the gas-phase ligand exchange Co(acac)2 + SiCl4 → Co(acac)Cl + SiCl3OC(CH3)(CHC(CH3)(O)), acac: acetylacetonate
functional: ωB97X-D3(BJ)
transition-state entropy at 298 K and 1 bar (relative to the separated reactants, quartet path, step 2 of 2): -176.8 J/(mol K)
zero-point contribution to the transition-state enthalpy (relative to the separated reactants, quartet path, step 2 of 2): 2.9 kJ/mol

vapor-phase ligand metathesis of TaCl5 with Ga(CH3)3 giving Ta(CH3)Cl4 and Ga(CH3)2Cl
functional: ωB97X-D3(BJ)
transition-state entropy at 298 K and 1 bar (relative to the separated reactants, singlet path, step 1 of 2): -166.9 J/(mol K)
zero-point contribution to the transition-state enthalpy (relative to the separated reactants, singlet path, step 1 of 2): 4.1 kJ/mol